Computed values

RbSbTe2 in R3m, (11-20) surface, 8.9 Å film by HISS → calculated band gap 1.92 eV
monoclinic HgAg2SiS3Se in No. 8 by PET-MAD-S 1.6 (machine-learned potential) → bulk modulus B_0 50 GPa
MgY2Se3 in I4/mmm, (110) surface, 11.2 Å film by PET-OMat-S (machine-learned potential) → surface energy 0.41 J/m²
orthorhombic cobalt vanadium oxide CoVO4 in No. 63, Se substitutional on O (Se_O) (2-fold site), 1 in 24 by r2SCANh → calculated largest gap near E_F 1.392 eV, calculated E_gap (HOMO-LUMO) 1.392 eV